Computed values

compound, space group, system, functional, calculated VBM–CBM gap [eV], experiment
orthorhombic RbCdAuSe2, "Cmme, #67", -, HSE06 hybrid DFT, 2.5, -
HP-bismuth oxide, -, -, HSE06 hybrid DFT, 2.6, "Bi2O3 (cubic): band gap = 2.9 eV (300 K, approximate)"
tetragonal CsPdF3, "I4/mcm, #140", -, HSE06 hybrid DFT, 1.4, -
MgVO2(OH)2, P21212, -, HSE06 hybrid DFT, 2.3, -
KCdBr3, Pnma, -, HSEsol, 4.0, -
monoclinic InAl4As5, "P2_1, #4", -, HSE06 hybrid DFT, 2.2, -
tetragonal Pb2InIBr4, "I4/mcm, #140", -, HSE06 hybrid DFT, 2.5, -
orthorhombic KCuSc2S4, "Cmcm, #63", -, HSE06 hybrid DFT, 1.7, -
GdPdAs, P63mc, -, r2SCAN meta-GGA, 0.0, -
trigonal SrHfF6, "P-31c, #163", -, HSE06 hybrid DFT, 9.1, -
tetragonal KMgP, "P4/nmm, #129", -, DD-r²SCANH, 3.1, -
orthorhombic K2V3O6(PO4), "Pna2_1, #33", -, r²SCAN+U, 1.0, -
tetragonal LiBaVO4, "I-4, #82", -, r²SCAN+rVV10, 4.3, -
tetragonal CaAu2Si2, "I4/mmm, #139", -, r2SCAN meta-GGA, 0.0, -
rhombohedral CaZr2N2, "R-3m, #166", -, r2SCAN meta-GGA, 0.0, -
trigonal Cs2GaH3, "P-3m1, #164", -, an optimally tuned hybrid with spin-orbit coupling, 2.2, -
UNCl, P4/nmm, -, r2SCAN meta-GGA, 0.1, -
triclinic LiCuNbBr7, "P1, #1", -, HSE06 hybrid DFT, 1.2, -
tetragonal Pt2RhGa, "I4/mmm, #139", non-spin-polarized, r2SCAN meta-GGA, 0.0, -
Ta2VOs3, P63/mmc, -, r2SCAN meta-GGA, 0.0, -
Ba2HfSnO6, P-3m1, -, HSE06 hybrid DFT, 5.6, -
tetragonal Y2BiO4Cl, "P4mm, #99", -, HSE06+D3, 3.0, -
trigonal KAu3S2, "P-3m1, #164", -, HSEsol, 2.1, -
tetragonal CsRb3O2, "P-4m2, #115", -, HSE06 hybrid DFT, 2.6, -
monoclinic La2OS2, "P2_1/c, #14", -, an optimally tuned hybrid with spin-orbit coupling, 3.8, -
cubic Sr2MnFeO6, "Fm-3m, #225", -, r2SCAN meta-GGA, 0.0, -
SrCaSi2N4, C2, -, r2SCAN meta-GGA, 4.1, -
AgPb2SbSe4, Cmmm, -, HSE06 hybrid DFT, 0.0, -
rhombohedral Hf4Nb2N5, "R-3m, #166", -, r2SCAN meta-GGA, 0.0, -
tetragonal AgInF4, "I-4m2, #119", -, HSE06 hybrid DFT, 3.3, -
NaCoF4, Fdd2, -, r²SCAN+U, 2.3, -
1144-type CsCaFe4As4, -, -, r2SCAN meta-GGA, 0.0, "band gap = 0 eV (1144, a metal, no gap)"